DFT results

r2SCAN run on tetragonal Ti₅ZnGa₂ [I4/mmm] finished: calculated band gap E_g = 0.00 eV